Simulation summary

compound	space group	case	method	result
LiTi4O8	F-43m	-	r²SCAN	bulk modulus 130 GPa
Bi3AsTe6	R3m	-	r²SCAN	theoretical Kane energy of the transition across the least direct gap 0.33 eV
YPS	Pnma	-	r²SCAN	shear modulus 56 GPa; Young's modulus 137 GPa
In6S7	P2_1/m	temperature: 800	PET-MAD	difference between the largest and the smallest expansion along the cell's axes, from 300 K to 800 K, in dynamics under a universal potential 3.8 10⁻⁶/K